Computed values

ordered CdS0.75Se0.25 in No. 6 by DFT (PBEsol) → theoretical direct band gap 0.830 eV
As2Te3, two-dimensional crystal by PBE0@PBE → theoretical direct band gap 1.750 eV
K2SnTe3 in No. 64, (010) biaxial strain, ε = -2.25% by r2SCAN0 → theoretical direct band gap 2.539 eV
PbCdCl4 in P4/mmm by TPSS → theoretical direct band gap 2.631 eV
PbSi2C3 in Imm2, +1.6% uniaxial strain along [010] by DFT (PBE) → theoretical direct band gap 0.637 eV
ordered ZnS0.5Se0.5 in No. 115 by revPBE → theoretical direct band gap 1.601 eV
Al2LaO6Sc in No. 14, in the unit cell of LuScAl2O6 by optB86b-vdW → theoretical direct band gap 3.623 eV
AlO7ScSi2 in No. 5 by DFT (PBE) → theoretical direct band gap 4.723 eV
ilmenite-type MnSnO3 in R-3 by hybrid DFT (HSE06) → theoretical direct band gap 2.448 eV, largest atomic spin magnetic moment 4.572 μB
InGaP2 in P3m1, -1.5% biaxial strain in the (0001) plane by GW (G0W0@PBE) → theoretical direct band gap 1.569 eV [measured: unstrained Ga0.5In0.5P (alloy, F-43m): band gap = 1.9 eV (298 K, direct, random alloy (disordered Ga/In))]
NaCuCl2 in P4/mmm by LAK → theoretical direct band gap 1.853 eV
AlAs4Ga2In in No. 115, -2.25% strain along [110], no Poisson relaxation by DFT (PBEsol) → theoretical direct band gap 0.405 eV
4H-SiC in P63mc, +1.5% biaxial strain in the (0001) plane, other dimensions held by GW (G0W0@PBE) → theoretical direct band gap 4.276 eV [measured: unstrained SiC (cubic, F-43m): smallest direct gap = 6.0 eV (300 K)]
HgS2SbSe, two-dimensional crystal, in-plane strain: +1.6%, biaxial by HSE06@PBE → theoretical direct band gap 1.990 eV
ordered Ge0.5Si0.5O2 in No. 65, +2% strain along [100], no Poisson relaxation by GW (G0W0@PBE) → theoretical direct band gap 5.274 eV
AlGaN2 in P3m1 by hybrid DFT (HSE06) → theoretical direct band gap 4.171 eV